With DFT (PBEsol), we obtain for LiIn (space group Fd-3m, No. 227) a net magnetic moment μ of 0.00 Bohr magnetons per atom. With r2SCAN+rVV10, we obtain for SnIrSe (space group P21/c, No. 14) a bulk modulus K of 137 GPa.